Computed values

Calculations on ZnGe$_{5}$As$_{2}$(001) surface (P$\bar{4}$m2, #115) with DFT-r2SCAN yield a surface energy σ of 0.64 J/m².
Calculations on GeSi$_{9}$C$_{10}$(0001) surface (P3m1, #156) with DFT-r2SCAN (remark: may be polar) yield a surface energy σ of 3.67 J/m².
With DFT-r2SCAN, we obtain for Be$_{2}$BN(11$\bar{2}$3) surface (R$\bar{3}$m, #166) a surface energy σ of 1.37 J/m².
With DFT-PBEsol, we obtain for Y$_{2}$Cu$_{3}$Zn$_{8}$Al$_{6}$(01$\bar{1}$1) surface (R$\bar{3}$m, #166) a surface energy σ of 1.29 J/m².
With DFT-PBEsol, we obtain for SrCa$_{4}$Se$_{3}$(001) surface (I4mm, #107) a surface energy σ of 0.32 J/m².
With DFT-r2SCAN, we obtain for DyTa$_{7}$O$_{19}$(10$\bar{1}$0) surface (P$\bar{6}$c2, #188) a surface energy σ of 1.22 J/m².
With DFT-r2SCAN, we obtain for the (100) surface of Ti7GaC8 (Fm-3m) a surface energy σ of 1.54 J/m².
Calculations on Cs$_{3}$AsTe$_{4}$(110) surface (Pnma, #62) with DFT-r2SCAN yield a surface energy σ of 0.17 J/m².
Calculations on GeAs(211) surface (Fm$\bar{3}$m, #225) with DFT-PBEsol yield a surface energy σ of 0.68 J/m².
With DFT-r2SCAN, we obtain for Y$_{3}$Zn$_{2}$Al$_{2}$Ge$_{4}$As(11$\bar{5}$) surface (P2/m, #10) a surface energy σ of 0.90 J/m².
Calculations on the (103) surface of Sc8MgRu12Sn3 (I4/mmm) with DFT-r2SCAN yield a surface energy σ of 1.97 J/m².
Calculations on BaCu(0001) surface (P6$_{3}$/mmc, #194) with r2SCAN+rVV10 yield a surface energy σ of 0.32 J/m².